Simulation summary

Calculations on ordered W0.5Mo0.5O3 in Pm with rVV10 yield a calculated E_gap of 1.47 eV.

Calculations on the (100) surface of InGaS2 in Pmn21 (3.8 Å film) with WC yield a calculated E_gap of 1.21 eV.